| Formula | Case | Functional | Remark | Result |
|---|---|---|---|---|
| hydroxylated monoclinic HfO2(-111) surface (2.3 terminal OH/nm², 2.3 bridging OH/nm²) | F atom (bonded to Cl, and to Hf of the surface) of intact adsorbed ClF3, adsorbed at an areal density of 0.76/nm² | PBEsol ΔSCF on r²SCAN+rVV10 geometries | not checked against measurements; partly dissociated, with a bond stretched by over 18%; at best metastable, as a reacted form is lower; less sure, as electrons probably drifted into a level that the hole pulls down | core-level F 1s binding-energy shift (relative to F bonded to Cl in gaseous ClF3, 1.71 Å from its heavy neighbour) -1.66 eV |
| α-cristobalite SiO2(101) with 2.4 OSiMe3 and 2.4 OH per nm² | F atom (bonded to B; one of 3 alike) of intact adsorbed BF3, coverage 0.61 per nm² | HSE06 ΔSCF on r²SCAN+rVV10 geometries | not checked against measurements; one of several forms of this termination | core-level F 1s binding-energy shift (relative to F bonded to B in gaseous BF3) -3.26 eV |
| hydroxylated α-Al2O3 (0001) facet with bridge-bonded OH at a surface concentration of 15.3/nm² | F atom (bonded to Al; one of 3 alike) of intact adsorbed AlF3, adsorbed at an areal density of 0.73/nm² | PBEsol ΔSCF on r²SCAN+rVV10 geometries | not checked against measurements | core-level F 1s binding-energy shift (relative to F bonded to Al in gaseous AlF3) -3.16 eV |
| bare Mo(110) | F atom (bonded to 3 Mo of the surface; one of 2 alike) of reacted MoF6 (split into F4Mo (on Mo) and 2 × F (on Mo)), coverage 0.89 per nm² | r²SCAN ΔSCF on r²SCAN+rVV10 geometries | not checked against measurements; other products may be lower | core-level F 1s binding-energy shift (relative to F bonded to Mo in gaseous MoF6, after adding the adsorbate-free surface's work function) -3.86 eV; initial-state part of the F 1s shift (relative to F bonded to Mo in gaseous MoF6, after adding the adsorbate-free surface's work function) -0.95 eV; final-state (screening) part of the F 1s shift (relative to F bonded to Mo in gaseous MoF6, after adding the adsorbate-free surface's work function) -2.91 eV |
| β-Si3N4(0001) termination carrying 6.0 NH2 + 6.0 NH per nm² | F atom (in F4H2NW; bonded to W) of the adsorbed product of the step N-WF5* + NH3 → N-WF4(NH2)* + HF (earlier: WF6 binds at N-H and loses F as HF), adsorbed at an areal density of 0.67/nm² | HSE06 ΔSCF on r²SCAN+rVV10 geometries | not checked against measurements; the product may have lower forms | core-level F 1s binding-energy shift (relative to F bonded to W in gaseous WF6) -6.14 eV |
| bare Si(100) in the p(2×2) buckled-dimer reconstruction | F atom (bonded to C; one of 6 alike) of intact adsorbed hexafluorobutadiene, adsorbed at an areal density of 0.85/nm² | PBEsol ΔSCF on r²SCAN+rVV10 geometries | not checked against measurements | core-level F 1s binding-energy shift (relative to F bonded to C in gaseous C4F6, 1.31 Å from its heavy neighbour) -3.63 eV |